{"compound": "As in place of one Si atom in the top plane of the Ni/Si-terminated NiSi(010) surface", "system": "axes b < a < c", "method": "rev-vdW-DF2", "remark": "this method missed its lab check on pure metals", "substitutional incorporation energy (As source: gaseous AsH3 minus 3/2 H2, Si sink: crystalline Si) [eV]": -1.26, "segregation energy ΔE_seg referenced to a like site 5.0 Å beneath the surface (negative values favour this site) [eV]": -1.14}
{"compound": "Ti in place of one Ru atom in the top plane of the Ru(0001) surface", "method": "RPBE on rescaled rev-vdW-DF2 geometries", "remark": "the same calculation in rev-vdW-DF2 missed its lab check on pure metals", "substitution energy E_sub (Ti on the Ru site, elemental solid reference states) [eV]": -1.33, "segregation energy ΔE_seg referenced to a like site 4.2 Å beneath the surface (negative values favour this site) [eV]": -0.40}
{"compound": "As_Al in γ-TiAl(110) (Al termination, depth 2.7 Å)", "system": "(hkl) based on the 4-atom cell", "method": "RPBE on rescaled rev-vdW-DF2 geometries", "remark": "the same calculation in rev-vdW-DF2 missed its lab check on pure metals", "substitutional incorporation energy (As source: gaseous AsH3 minus 3/2 H2, Al sink: crystalline Al) [eV]": -0.43, "segregation energy ΔE_seg referenced to a like site 5.5 Å beneath the surface (negative values favour this site) [eV]": 0.07}
{"compound": "substitutional P on the Ta site 3.3 Å below the N-terminated ε-TaN(10-11) surface", "method": "rev-vdW-DF2", "remark": "this method missed its lab check on pure metals", "substitutional incorporation energy (P source: gaseous PH3 minus 3/2 H2, Ta sink: crystalline Ta) [eV]": 3.79}
{"compound": "Pt substituting for one W atom at a depth of 4.6 Å in W(100)", "method": "RPBE on rescaled rev-vdW-DF2 geometries", "remark": "the same calculation in rev-vdW-DF2 missed its lab check on pure metals", "substitution energy E_sub (Pt on the W site, elemental solid reference states) [eV]": 0.78}
{"compound": "substitutional N at a lattice site 1.9 Å below the ferromagnetic Co(0001) surface", "system": "N moves off-site on relaxation", "method": "r²SCAN+rVV10 on rescaled rev-vdW-DF2 geometries", "remark": "the same calculation in rev-vdW-DF2 missed its lab check on pure metals", "incorporation energy of N in place of Co (N supplied by gaseous NH3 minus 3/2 H2, removed atom added to the ferromagnetic Co crystal) [eV]": 3.18, "segregation energy ΔE_seg referenced to a like site 4.0 Å beneath the surface (negative values favour this site) [eV]": 0.06}
{"compound": "C substituting for one Co atom in the top layer of Co/Si-terminated CoSi2(110)", "method": "BEEF-vdW on rescaled rev-vdW-DF2 geometries", "remark": "the same calculation in rev-vdW-DF2 missed its lab check on pure metals", "substitutional defect formation energy E_f (μ_C from gas-phase CH4 minus 2 H2, μ_Co from the ferromagnetic elemental solid) [eV]": 3.18, "segregation energy ΔE_seg referenced to a like site 3.8 Å beneath the surface (negative values favour this site) [eV]": -1.08}
{"compound": "I-substituted tetragonal MoSi2(112) (Si-terminated, one Si → I, site depth 4.4 Å)", "method": "r²SCAN+rVV10 on rescaled rev-vdW-DF2 geometries", "remark": "the same calculation in rev-vdW-DF2 missed its lab check on pure metals", "reaction energy for substituting I for Si, consuming HI(g) and yielding ½ H2(g) and Si(s) [eV]": 4.14}
{"compound": "substitutional Ni at the Ir site 2.3 Å below the Al/Ir-terminated IrAl(110) surface", "method": "RPBE on rescaled rev-vdW-DF2 geometries", "remark": "the same calculation in rev-vdW-DF2 missed its lab check on pure metals", "ΔE_subst with ferromagnetic Ni(s) as source and Ir(s) as sink [eV]": 0.48, "segregation energy ΔE_seg referenced to a like site 4.4 Å beneath the surface (negative values favour this site) [eV]": -0.25}
{"compound": "In substituting for one Al atom in the top layer of Al/Co-terminated CoAl(110)", "method": "r²SCAN+rVV10 on rescaled rev-vdW-DF2 geometries", "remark": "the same calculation in rev-vdW-DF2 missed its lab check on pure metals; the slab may have a lower magnetic state", "substitutional incorporation energy (In source: gaseous InH3 minus 3/2 H2, Al sink: crystalline Al) [eV]": -1.57, "segregation energy ΔE_seg referenced to a like site 4.1 Å beneath the surface (negative values favour this site) [eV]": -1.83}
{"compound": "Al-terminated Al3Ta(110) with one Ta atom 1.3 Å below the surface replaced by In", "system": "In moves off-site on relaxation", "method": "RPBE on rescaled rev-vdW-DF2 geometries", "remark": "the same calculation in rev-vdW-DF2 missed its lab check on pure metals", "substitutional incorporation energy (In source: gaseous InH3 minus 3/2 H2, Ta sink: crystalline Ta) [eV]": -0.24, "segregation energy ΔE_seg referenced to a like site 4.0 Å beneath the surface (negative values favour this site) [eV]": -1.08}
{"compound": "Cl in place of one Si atom 0.6 Å below the Ni-terminated δ-Ni2Si(100) surface", "system": "axes b < a < c, Cl relaxes off the site", "method": "RPBE on rescaled rev-vdW-DF2 geometries", "remark": "the same calculation in rev-vdW-DF2 missed its lab check on pure metals; the clean slab may be magnetic", "reaction energy for substituting Cl for Si, consuming HCl(g) and yielding ½ H2(g) and Si(s) [eV]": 1.08}
{"compound": "Si-terminated ZrSi2(021) with one Zr atom 1.1 Å below the surface replaced by Ge", "system": "axes c < a < b, Ge relaxes off the site", "method": "rev-vdW-DF2", "remark": "this method missed its lab check on pure metals; metastable, as a structure with a displaced host atom lies lower", "substitution energy E_sub (Ge on the Zr site, elemental solid reference states) [eV]": 3.30}
{"compound": "O in place of one Rh atom 5.2 Å below the Rh(110) surface", "system": "O relaxes off the site", "method": "BEEF-vdW on rescaled rev-vdW-DF2 geometries", "remark": "the same calculation in rev-vdW-DF2 missed its lab check on pure metals", "O_Rh defect formation energy with chemical potentials from gas-phase H2O minus H2 for O and the elemental solid for Rh [eV]": 3.48}
{"compound": "Ru_Si in NiSi2(111) (Si-terminated, top-plane site)", "system": "Ru moves off-site on relaxation", "method": "BEEF-vdW on rescaled rev-vdW-DF2 geometries", "remark": "the same calculation in rev-vdW-DF2 missed its lab check on pure metals", "substitution energy E_sub (Ru on the Si site, elemental solid reference states) [eV]": -0.11, "segregation energy ΔE_seg referenced to a like site 4.6 Å beneath the surface (negative values favour this site) [eV]": -0.08}
{"compound": "one Ga dopant at a first-layer Cu lattice site of the Cu(111) slab", "method": "r²SCAN+rVV10 on rescaled rev-vdW-DF2 geometries", "remark": "the same calculation in rev-vdW-DF2 missed its lab check on pure metals", "substitutional incorporation energy (Ga source: gaseous GaH3 minus 3/2 H2, Cu sink: crystalline Cu) [eV]": -2.42, "segregation energy ΔE_seg referenced to a like site 4.1 Å beneath the surface (negative values favour this site) [eV]": -0.46}
{"compound": "Al-terminated Al3Ti(110) with one Ti atom 4.0 Å below the surface replaced by Mo", "method": "BEEF-vdW on rescaled rev-vdW-DF2 geometries", "remark": "the same calculation in rev-vdW-DF2 missed its lab check on pure metals", "substitution energy E_sub (Mo on the Ti site, elemental solid reference states) [eV]": 0.08}
{"compound": "stepped Ir(211) with one Ir atom at a depth of 2.2 Å replaced by Zn", "method": "BEEF-vdW on rescaled rev-vdW-DF2 geometries", "remark": "the same calculation in rev-vdW-DF2 missed its lab check on pure metals", "substitution energy E_sub (Zn on the Ir site, elemental solid reference states) [eV]": -0.43, "segregation energy ΔE_seg referenced to a like site 4.6 Å beneath the surface (negative values favour this site) [eV]": -0.51}
{"compound": "Al in place of one Si atom 5.4 Å below the Sc-terminated ScSi(010) surface", "system": "axes c < a < b", "method": "RPBE on rescaled rev-vdW-DF2 geometries", "remark": "the same calculation in rev-vdW-DF2 missed its lab check on pure metals; run without spin, though it may be magnetic", "substitution energy E_sub (Al on the Si site, elemental solid reference states) [eV]": 0.82}
{"compound": "N in place of one Al atom in the top plane of the Al/Rh-terminated RhAl(110) surface", "system": "N relaxes off the site", "method": "RPBE on rescaled rev-vdW-DF2 geometries", "remark": "the same calculation in rev-vdW-DF2 missed its lab check on pure metals; metastable, as the impurity lies lower away from the site", "substitutional incorporation energy (N source: gaseous NH3 minus 3/2 H2, Al sink: crystalline Al) [eV]": 4.67, "segregation energy ΔE_seg referenced to a like site 4.3 Å beneath the surface (negative values favour this site) [eV]": -1.36}
{"compound": "substitutional copper on an ruthenium site in a-Ru50Ti50", "system": "mean value over the sites sampled", "method": "PBEsol on r²SCAN geometries", "remark": "not checked against measurements; a learned potential made the glass", "substitutional defect formation energy (bulk Cu and bulk Ru reservoirs) [eV]": 0.42}
{"compound": "substitutional O at a top-layer Si site of Co/Si-terminated CoSi(100)", "system": "O moves off-site on relaxation", "method": "rev-vdW-DF2", "remark": "this method missed its lab check on pure metals; the clean slab may be magnetic", "O_Si defect formation energy with chemical potentials from gas-phase H2O minus H2 for O and the elemental solid for Si [eV]": 2.10}
{"compound": "I substituting for one Al atom at a depth of 4.7 Å in Al(111)", "method": "RPBE on rescaled rev-vdW-DF2 geometries", "remark": "the same calculation in rev-vdW-DF2 missed its lab check on pure metals", "reaction energy for substituting I for Al, consuming HI(g) and yielding ½ H2(g) and Al(s) [eV]": 2.91}
{"compound": "Zn substituting for one Si atom at a depth of 0.4 Å in Si-terminated TaSi2(10-12)", "method": "RPBE on rescaled rev-vdW-DF2 geometries", "remark": "the same calculation in rev-vdW-DF2 missed its lab check on pure metals", "substitution energy E_sub (Zn on the Si site, elemental solid reference states) [eV]": 0.60, "segregation energy ΔE_seg referenced to a like site 4.2 Å beneath the surface (negative values favour this site) [eV]": -0.45}
{"compound": "nitrogen replacing one silicon atom 4.6 Å beneath the C54-phase TiSi2(131) surface terminated by silicon and titanium", "system": "a < b < c setting, N relaxes off-site", "method": "BEEF-vdW on rescaled rev-vdW-DF2 geometries", "remark": "the same calculation in rev-vdW-DF2 missed its lab check on pure metals", "substitutional incorporation energy (N source: gaseous NH3 minus 3/2 H2, Si sink: crystalline Si) [eV]": 2.82}
{"compound": "Al on Ta's site in amorphous Ta36Si14N50", "system": "mean over sites", "method": "RPBE on r²SCAN geometries", "remark": "not checked against measurements; a learned potential made the glass; only 1 site gave a value", "substitutional defect formation energy (bulk Al and bulk Ta reservoirs) [eV]": -0.09}
{"compound": "F in place of one Ni atom 4.0 Å below the ferromagnetic Ni(111) surface", "method": "rev-vdW-DF2", "remark": "this method missed its lab check on pure metals", "energy to replace nickel with fluorine, using ferromagnetic solid nickel and gas-phase HF minus ½ H2 as reservoirs [eV]": 3.03}
{"compound": "substitutional N at the Ru site 4.2 Å below the Al/Ru-terminated RuAl(110) surface", "system": "N moves off-site on relaxation", "method": "r²SCAN+rVV10 on rescaled rev-vdW-DF2 geometries", "remark": "the same calculation in rev-vdW-DF2 missed its lab check on pure metals; the slab may have a lower magnetic state", "substitutional incorporation energy (N source: gaseous NH3 minus 3/2 H2, Ru sink: crystalline Ru) [eV]": 2.95}
{"compound": "Zn substituting for one Ta atom at a depth of 2.2 Å in Ta(110)", "method": "rev-vdW-DF2", "remark": "this method missed its lab check on pure metals", "substitution energy E_sub (Zn on the Ta site, elemental solid reference states) [eV]": 0.68, "segregation energy ΔE_seg referenced to a like site 4.6 Å beneath the surface (negative values favour this site) [eV]": 0.31}
{"compound": "one Zn dopant at a first-layer Mo lattice site of the Mo(111) slab", "method": "r²SCAN+rVV10 on rescaled rev-vdW-DF2 geometries", "remark": "the same calculation in rev-vdW-DF2 missed its lab check on pure metals", "substitution energy E_sub (Zn on the Mo site, elemental solid reference states) [eV]": -0.78, "segregation energy ΔE_seg referenced to a like site 5.2 Å beneath the surface (negative values favour this site) [eV]": -1.75}
{"compound": "Cl_Si in Mo3Si(110) (Si-terminated, top-plane site)", "system": "Cl moves off-site on relaxation", "method": "RPBE on rescaled rev-vdW-DF2 geometries", "remark": "the same calculation in rev-vdW-DF2 missed its lab check on pure metals", "reaction energy for substituting Cl for Si, consuming HCl(g) and yielding ½ H2(g) and Si(s) [eV]": 0.90, "segregation energy ΔE_seg referenced to a like site 3.2 Å beneath the surface (negative values favour this site) [eV]": -4.85}
{"compound": "S substituting for one Pd atom at a depth of 4.5 Å in Pd(111)", "method": "r²SCAN+rVV10 on rescaled rev-vdW-DF2 geometries", "remark": "the same calculation in rev-vdW-DF2 missed its lab check on pure metals", "S_Pd defect formation energy with chemical potentials from gas-phase H2S minus H2 for S and the elemental solid for Pd [eV]": -0.01}